Computed values

Calculations on YScN₂ (space group Pmmn, No. 59) with PBEsol yield a VRH shear modulus G of 139.2 GPa, a Hill-averaged Young's modulus of 334.9 GPa, a Poisson's ratio (Voigt–Reuss–Hill average) of 0.203, a longitudinal sound speed in the polycrystalline material of 8.416 km/s, a transverse sound velocity vt of the polycrystalline aggregate of 5.136 km/s and a θD^el of 723.1 K.
With PET-OMAD-S (machine-learned potential), we obtain for MgCuAl (space group Cmcm, No. 63) a VRH shear modulus G of 45.65 GPa, a Hill-averaged Young's modulus of 113.3 GPa, a Poisson's ratio (Voigt–Reuss–Hill average) of 0.241, a longitudinal sound speed in the polycrystalline material of 5.829 km/s, a transverse sound velocity vt of the polycrystalline aggregate of 3.404 km/s and a θD^el of 444.8 K.
Calculations on In₄SnO₈ (space group C2/m, No. 12) with PBEsol yield a VRH shear modulus G of 32.01 GPa, a Hill-averaged Young's modulus of 81.78 GPa, a Poisson's ratio (Voigt–Reuss–Hill average) of 0.277, a longitudinal sound speed in the polycrystalline material of 4.062 km/s and a transverse sound velocity vt of the polycrystalline aggregate of 2.254 km/s.
Calculations on Sr2Al2O5 (space group C2/m) with PBEsol yield a VRH shear modulus G of 67.30 GPa, a Hill-averaged Young's modulus of 169.1 GPa, a Poisson's ratio (Voigt–Reuss–Hill average) of 0.256, a longitudinal sound speed in the polycrystalline material of 6.747 km/s and a transverse sound velocity vt of the polycrystalline aggregate of 3.863 km/s.
With PBEsol, we obtain for Cs₂KRbAg₂Sb₂ (space group Pm, No. 6) a VRH shear modulus G of 6.55 GPa, a Hill-averaged Young's modulus of 17.36 GPa, an ω_max(Γ) of the simulation cell of 193.4 cm^-1, an E_mix (ref. CsRbAgSb and CsKAgSb, both Ama2) of -0.236 meV per atom, a Poisson's ratio (Voigt–Reuss–Hill average) of 0.326 and a longitudinal sound speed in the polycrystalline material of 2.329 km/s.
With PBEsol, we obtain for chalcopyrite MgSiSb₂ a VRH shear modulus G of 19.18 GPa, a Hill-averaged Young's modulus of 50.65 GPa, a second-order elastic constant C11 of 69.76 GPa, a second-order elastic constant C12 of 36.83 GPa and a second-order elastic constant C13 of 39.50 GPa.
With PET-MAD-S 1.6 (machine-learned potential), we obtain for TaNb5Si2 (space group P-4m2) a VRH shear modulus G of 67.94 GPa, a Hill-averaged Young's modulus of 174.9 GPa, an ω_max(Γ) of the simulation cell of 273.4 cm^-1, an E_mix (ref. Nb₃Si and Ta₃Si, both Pm3̄n) of 3.802 meV per atom, a Poisson's ratio (Voigt–Reuss–Hill average) of 0.287 and a longitudinal sound speed in the polycrystalline material of 5.107 km/s.
With PET-OMat-S (machine-learned potential), we obtain for Mg₂Co₃In (space group Cmmm, No. 65) a VRH shear modulus G of 39.22 GPa, a Hill-averaged Young's modulus of 104.0 GPa, a Poisson's ratio (Voigt–Reuss–Hill average) of 0.325, a longitudinal sound speed in the polycrystalline material of 4.807 km/s, a transverse sound velocity vt of the polycrystalline aggregate of 2.446 km/s and a θD^el of 335.7 K.
Calculations on Bi₁₂SnO₂₀ (space group I23, No. 197) with MACE-MPA-0 (machine-learned potential) yield a VRH shear modulus G of 26.60 GPa, a Hill-averaged Young's modulus of 66.36 GPa, a second-order elastic constant C11 of 92.47 GPa, a second-order elastic constant C12 of 19.42 GPa, a second-order elastic constant C44 of 21.47 GPa and a Poisson's ratio (Voigt–Reuss–Hill average) of 0.247.
With rigid-ion Morse (force field), we obtain for Mg₃Zn₄O₇ (space group R3m, No. 160) a VRH shear modulus G of 34.30 GPa, a Hill-averaged Young's modulus of 94.99 GPa, a second-order elastic constant C11 of 206.1 GPa, a second-order elastic constant C12 of 112.0 GPa, a second-order elastic constant C13 of 94.73 GPa and a second-order elastic constant C33 of 223.0 GPa.
Calculations on InGa₃As₂Sb₂ (space group Pm, No. 6) with PBEsol yield a VRH shear modulus G of 30.20 GPa, a Hill-averaged Young's modulus of 76.71 GPa, a Poisson's ratio (Voigt–Reuss–Hill average) of 0.270, an empirically predicted hardness HV of 4.561 GPa, a longitudinal sound speed in the polycrystalline material of 4.160 km/s and a transverse sound velocity vt of the polycrystalline aggregate of 2.335 km/s.
Calculations on FrBaF₃ (space group R3c, No. 161) with PET-MAD-S 1.6 (machine-learned potential) yield a VRH shear modulus G of 8.82 GPa, a Hill-averaged Young's modulus of 24.22 GPa, a second-order elastic constant C11 of 49.34 GPa, a second-order elastic constant C12 of 30.86 GPa, a second-order elastic constant C13 of 24.44 GPa and a second-order elastic constant C33 of 34.80 GPa.